4H-SiC:Te (P63mc, 1.56% of Si sites, [Te] = 7.6×10²⁰ cm⁻³) (neutral dopants periodically arranged on hexagonal sites (4 C neighbors, symmetry 3m), undoped lattice constants from r2SCAN, SOC omitted) was studied in r²SCAN (remark: not checked against measurements; another form is close in energy, and other methods may prefer it; other states lie between the host-like edges), where its calculated minimum filled-to-empty band gap E_gap of the doped material across the Brillouin-zone sampling points equals 0.653 eV.